1. H-terminated Si(100)-(2×1) (one H per dimer atom), band of the skeletal bend at N bonded to two C and Hf (mixed with the skeletal bend at Hf bonded to three N and Si; the 3rd highest in wavenumber of 3 such; 2 modes per cell) at the reacting site after the step Si-H* + Hf(NEt2)4 → Si-Hf(NEt2)3* + HNEt2, cell covering 1.2 square nanometres: r²SCAN+rVV10 (remark: the product may have lower forms) ν̃_harm of the band's lowest-wavenumber component 384 cm^-1, highest harmonic normal-mode frequency within the band 389 cm^-1
2. hydroxylated monoclinic HfO2(001) slab carrying 7.6 bridging OH groups per square nanometer, band of the O-H stretch of OH bonded to two Hf (2 modes per cell) at the reacting site after the step O-H* + O-HfCl3* → (O)2HfCl2* + HCl (earlier: HfCl4 binds at O-H and loses Cl as HCl; one surface proton had also moved), cell covering 1.1 square nanometres: r²SCAN+rVV10 (remark: such values missed their lab check in r2SCAN+rVV10; the product may have lower forms) ν̃_harm of the band's lowest-wavenumber component 3813 cm^-1, highest harmonic normal-mode frequency within the band 3828 cm^-1
3. α-cristobalite SiO2(101) with 4.9 single silanols per nm², band of the Si-O stretch of OH bonded to Si (mixed with the motion of the slab's own bonds; 3 modes per cell) at the reacting site after the step O-HfCl3* + O → O-HfOCl2* + Cl (earlier: HfCl4 binds at O-H and loses Cl as HCl), 1.6 nm² cell: r²SCAN+rVV10 (remark: such values missed their lab check in r2SCAN+rVV10; the product may have lower forms) ν̃_harm of the band's lowest-wavenumber component 978 cm^-1, highest harmonic normal-mode frequency within the band 999 cm^-1
4. β-Si3N4(0001) with 6.0 NH2 and 6.0 NH per nm², band of the antisymmetric N-H stretch of weakly hydrogen-bonded NH2 bonded to Si (5 modes per cell) at the reacting site after the step N-H* + MoF6 → N-MoF5* + HF, 1.5 nm² cell: r²SCAN+rVV10 (remark: such values missed their lab check in r2SCAN+rVV10; other bonds also changed, which the equation doesn't show; the product may have lower forms) ν̃_harm of the band's lowest-wavenumber component 3586 cm^-1, highest harmonic normal-mode frequency within the band 3634 cm^-1